Task: estimate the r2SCAN with HSE06's shift result for amorphous Ge22Te43S35 (remark: a learned potential made the glass; this method failed a lab check: Tauc gap, between like materials).
Answer: calculated Tauc band gap 0.886 eV